Calculated properties

We ran r2SCAN+rVV10 on a single Cr adatom on Al(100) and found that its minimum adatom–Al distance in the ground-state adsorption geometry is 2.65 Å, its perpendicular height over the clean surface's highest atom, in the most favorable site is 1.63 Å and its magnitude of the adatom's Hirshfeld magnetic moment (spin only) at the lowest-energy site is 4.33 μ_B.